Calculated properties

Formula  Symmetry  System  Method  Mean atomic volume [Å³/atom]
Si4C3Ge  Amm2, #38  under uniaxial strain of -1% in the [001] direction  PET-OMat-S (machine-learned potential)  13